Calculated properties

Br/GaAs(110) with 1.5 Br atoms nm⁻² adsorbed on the originally clean surface, reaction 1/2 Br2(g) → Br(surface), 1.35 nm² cell
functional: HSE06//r2SCAN+rVV10
remark: r2SCAN+rVV10 missed its lab check on metals
mean energy of reaction for building up this coverage from zero: -1.23 eV

initially clean Rh(100) after adsorption of 20.9 F atoms per nm², reaction HF(g) → F(surface) + 1/2 H2(g), 1.15 nm² cell
functional: r2SCAN+rVV10
remark: this method missed its lab check; a rebuilt layer, which a real surface needn't reach; its electronic state is in doubt; r2SCAN+rVV10's magnetism here may be an artefact
mean energy of reaction for building up this coverage from zero: 0.26 eV

initially bare tetragonal SrTiO3(001), SrO-ended, after replacing 2.5 O per nm² by S, reaction O(surface) + H2S(g) → S(surface) + H2O(g), 1.21 nm² cell
functional: rev-vdW-DF2//r2SCAN+rVV10
remark: not checked against measurements
mean energy of reaction for building up this coverage from zero: -1.00 eV
mean differential reaction energy over the coverage step from 0.8 per nm² to this coverage: -0.89 eV

β-Si₃N₄(0001) with 5.3 HF/nm² adsorbed on a surface initially bearing 6.0 F/nm² and 6.0 NH/nm², reaction HF(g) → HF(surface, split or whole), 1.50 nm² cell
functional: r2SCAN+rVV10
remark: not checked against measurements; a rebuilt layer, which a real surface needn't reach
mean differential reaction energy over the coverage step from 4.0 per nm² to this coverage: -1.27 eV

initially clean Nb(110) after adsorption of 1.1 Br atoms per nm², reaction 1/2 Br2(g) → Br(surface), 0.92 nm² cell
functional: rev-vdW-DF2//r2SCAN+rVV10
remark: r2SCAN+rVV10 missed its lab check
mean energy of reaction for building up this coverage from zero: -3.19 eV

rearranged form of amorphous Al2O3 with OH, after replacing 3.6 OH per nm² by Cl, reaction OH(surface) + 1/2 Cl2(g) → Cl(surface) + 1/2 O2(g) + 1/2 H2(g), 1.11 nm² cell
functional: RPBE//r2SCAN+rVV10
remark: not checked against measurements; a rebuilt layer, which a real surface needn't reach; one patch of a glass that a learned potential made
mean energy of reaction for building up this coverage from zero: 1.29 eV

initially bare rutile SnO2(110), after adsorbing 7.0 HBr per nm², reaction HBr(g) → HBr(surface, split or whole), 1.29 nm² cell
functional: rev-vdW-DF2//r2SCAN+rVV10
remark: not checked against measurements; a rebuilt layer, which a real surface needn't reach; sensitive to the slab's thickness
mean energy of reaction for building up this coverage from zero: -1.40 eV
mean differential reaction energy over the coverage step from 4.7 per nm² to this coverage: -0.46 eV

initially bare 4H-SiC(11-20), after adsorbing 3.7 HF per nm², reaction HF(g) → HF(surface, split or whole), 1.07 nm² cell
functional: HSE06//r2SCAN+rVV10
remark: r2SCAN+rVV10 missed its lab check on metals
mean energy of reaction for building up this coverage from zero: -3.87 eV
mean differential reaction energy over the coverage step from 0.9 per nm² to this coverage: -3.92 eV

F-substituted fluorinated rutile GeO₂(110) (0.9 O/nm² replaced, 2 F per O, starting from 5.6 terminal and 5.6 bridge-bonded F/nm²), reaction O(surface) + 2 HF(g) → 2 F(surface) + H2O(g), 1.07 nm² cell
functional: RPBE//r2SCAN+rVV10
remark: not checked against measurements; a rebuilt layer, which a real surface needn't reach; sensitive to the slab's thickness
mean energy of reaction for building up this coverage from zero: -0.03 eV

initially clean Ag(111) after adsorption of 20.8 F atoms per nm², reaction HF(g) → F(surface) + 1/2 H2(g), 0.86 nm² cell
functional: r2SCAN+rVV10
remark: this method missed its lab check; a rebuilt layer, which a real surface needn't reach
mean energy of reaction for building up this coverage from zero: 0.20 eV

rearranged form of bare monoclinic ZrO2(001), after replacing 0.9 O per nm² by S, reaction O(surface) + 1/2 S2(g) → S(surface) + 1/2 O2(g), 1.07 nm² cell
functional: rev-vdW-DF2//r2SCAN+rVV10
remark: not checked against measurements
mean energy of reaction for building up this coverage from zero: 1.40 eV

initially bare AlN(10-10), after adsorbing 6.5 F per nm², reaction 1/2 F2(g) → F(surface), 0.93 nm² cell
functional: r2SCAN+rVV10
remark: not checked against measurements; a rebuilt layer, which a real surface needn't reach
mean differential reaction energy over the coverage step from 4.3 per nm² to this coverage: -5.42 eV

rearranged form of bare C54-TiSi₂(001), after adsorbing 3.8 O per nm², reaction H2O(g) → O(surface) + H2(g), 1.57 nm² cell
functional: r2SCAN+rVV10
remark: not checked against measurements; a rebuilt layer, which a real surface needn't reach
mean energy of reaction for building up this coverage from zero: -1.76 eV

I-adsorbed Si(111) (θ = 10.4 I/nm², clean starting surface: 2×2 with adatoms and rest atoms), reaction I(g) → I(surface), 1.53 nm² cell
functional: r2SCAN+rVV10
remark: this method missed its lab check on metals; a rebuilt layer, which a real surface needn't reach
mean energy of reaction for building up this coverage from zero: -2.33 eV

initially bare bixbyite Y₂O₃(111) after replacing 0.5 O per nm² with S, reaction O(surface) + H2S(g) → S(surface) + H2O(g), 1.94 nm² cell
functional: (RPA+rSE)@PBEsol//r2SCAN+rVV10
remark: not checked against measurements; rSE may overbind here
mean energy of reaction for building up this coverage from zero: -0.09 eV

reconstructed hydroxylated hexagonal La₂O₃(0001) (OH-terminated) with 10.0 OH/nm² replaced by Br, reaction OH(surface) + HBr(g) → Br(surface) + H2O(g), 1.20 nm² cell
functional: RPBE//r2SCAN+rVV10
remark: not checked against measurements; a rebuilt layer, which a real surface needn't reach
mean differential reaction energy over the coverage step from 7.5 per nm² to this coverage: -0.64 eV

diamond(100)-(2×1), with one H on each dimer atom, after replacing 4.0 H per nm² by F, reaction H(surface) + 1/2 F2(g) → F(surface) + 1/2 H2(g), 1.01 nm² cell
functional: rev-vdW-DF2//r2SCAN+rVV10
remark: r2SCAN+rVV10 missed its lab check on metals
mean energy of reaction for building up this coverage from zero: -2.07 eV

Cl-exchanged Ge(100)-(2×1):H (one H per dimer atom) with 1.6 H per nm² converted to Cl, reaction H(surface) + HCl(g) → Cl(surface) + H2(g), 1.28 nm² cell
functional: RPBE//r2SCAN+rVV10
remark: r2SCAN+rVV10 missed its lab check on metals
mean energy of reaction for building up this coverage from zero: -0.57 eV
mean differential reaction energy over the coverage step from 0.8 per nm² to this coverage: -0.62 eV

S/ZrN(100) with 14.3 S atoms nm⁻² adsorbed on the originally clean surface, reaction 1/2 S2(g) → S(surface), 0.84 nm² cell
functional: r2SCAN+rVV10
remark: not checked against measurements; a rebuilt layer, which a real surface needn't reach; its electronic state is in doubt; the slab may be too thin
mean energy of reaction for building up this coverage from zero: -1.81 eV
mean differential reaction energy over the coverage step from 9.5 per nm² to this coverage: -0.59 eV

initially clean W(110) after adsorption of 4.7 Br atoms per nm², reaction 1/2 Br2(g) → Br(surface), 0.85 nm² cell
functional: rev-vdW-DF2//r2SCAN+rVV10
remark: r2SCAN+rVV10 missed its lab check
mean energy of reaction for building up this coverage from zero: -2.63 eV
mean differential reaction energy over the coverage step from 3.5 per nm² to this coverage: -2.61 eV

initially clean Ir(100) after adsorption of 6.8 O atoms per nm², reaction 1/2 O2(g) → O(surface), 1.18 nm² cell
functional: RPBE//r2SCAN+rVV10
remark: r2SCAN+rVV10 missed its lab check
mean energy of reaction for building up this coverage from zero: -1.66 eV
mean differential reaction energy over the coverage step from 3.4 per nm² to this coverage: -1.65 eV

initially unmodified, bare monoclinic WO₃(001) in which 1.8 O per square nanometre have each given way to 2 Br, reaction O(surface) + 2 HBr(g) → 2 Br(surface) + H2O(g), 1.08 nm² cell
functional: RPBE//r2SCAN+rVV10
remark: not checked against measurements
mean energy of reaction for building up this coverage from zero: 0.33 eV
mean differential reaction energy over the coverage step from 0.9 per nm² to this coverage: 0.14 eV

initially clean Al(100) after adsorption of 3.1 N atoms per nm², reaction N(g) → N(surface), 1.27 nm² cell
functional: r2SCAN+rVV10
remark: this method missed its lab check; a rebuilt layer, which a real surface needn't reach
mean energy of reaction for building up this coverage from zero: -6.50 eV

O/InP(110) with 8.2 O atoms nm⁻² adsorbed on the originally clean surface, reaction 1/2 O2(g) → O(surface), 1.47 nm² cell
functional: HSE06//r2SCAN+rVV10
remark: r2SCAN+rVV10 missed its lab check on metals; a rebuilt layer, which a real surface needn't reach
mean energy of reaction for building up this coverage from zero: -2.95 eV
mean differential reaction energy over the coverage step from 4.1 per nm² to this coverage: -3.00 eV

Br-covered CoSi₂(111), Si-Co-Si trilayer terminated (3.6 Br per nm², starting from the bare surface), reaction HBr(g) → Br(surface) + 1/2 H2(g), 1.10 nm² cell
functional: r2SCAN+rVV10
remark: not checked against measurements
mean energy of reaction for building up this coverage from zero: -1.38 eV

GaN(0001) with three F for every four top Ga atoms, after adsorption of 5.7 HF per nm², reaction HF(g) → HF(surface, split or whole), 1.05 nm² cell
functional: RPBE//r2SCAN+rVV10
remark: not checked against measurements; a rebuilt layer, which a real surface needn't reach; the polar slab has an unscreened field
mean energy of reaction for building up this coverage from zero: -0.74 eV
mean differential reaction energy over the coverage step from 3.8 per nm² to this coverage: -0.40 eV

initially clean Cu(100) after adsorption of 7.9 F atoms per nm², reaction HF(g) → F(surface) + 1/2 H2(g), 1.01 nm² cell
functional: RPBE//r2SCAN+rVV10
remark: r2SCAN+rVV10 missed its lab check
mean energy of reaction for building up this coverage from zero: 0.13 eV

Si₀.₅Ge₀.₅(100) p(2×2) buckled-dimer surface with 13.1 H atoms nm⁻² adsorbed on the initially clean surface, reaction 1/2 H2(g) → H(surface), 1.23 nm² cell
functional: rev-vdW-DF2//r2SCAN+rVV10
remark: r2SCAN+rVV10 missed its lab check on metals; a rebuilt layer, which a real surface needn't reach; one random arrangement of the alloy
mean energy of reaction for building up this coverage from zero: -0.33 eV
mean differential reaction energy over the coverage step from 9.8 per nm² to this coverage: 0.06 eV

fluorinated anatase TiO2(001), with 4.7 terminal F per nm², after adsorbing 0.8 HF per nm², reaction HF(g) → HF(surface, split or whole), 1.28 nm² cell
functional: RPBE//r2SCAN+rVV10
remark: not checked against measurements; a rebuilt layer, which a real surface needn't reach
mean energy of reaction for building up this coverage from zero: -0.30 eV

MgO(111) (hydroxylated, initial bridging OH: 13.1 nm⁻², HCl adsorbed: 1.1 nm⁻²), reaction HCl(g) → HCl(surface, split or whole), 0.92 nm² cell
functional: rev-vdW-DF2//r2SCAN+rVV10
remark: not checked against measurements
mean energy of reaction for building up this coverage from zero: -1.03 eV

initially clean Pd(111) after adsorption of 1.3 O atoms per nm², reaction O(g) → O(surface), 0.79 nm² cell
functional: rev-vdW-DF2//r2SCAN+rVV10
remark: r2SCAN+rVV10 missed its lab check; its electronic state is in doubt; r2SCAN+rVV10's magnetism here may be an artefact
mean energy of reaction for building up this coverage from zero: -4.48 eV

initially clean Ru(10-10) after adsorption of 2.2 Br atoms per nm², reaction HBr(g) → Br(surface) + 1/2 H2(g), 0.92 nm² cell
functional: rev-vdW-DF2//r2SCAN+rVV10
remark: r2SCAN+rVV10 missed its lab check; its electronic state is in doubt; r2SCAN+rVV10's magnetism here may be an artefact
mean energy of reaction for building up this coverage from zero: -2.07 eV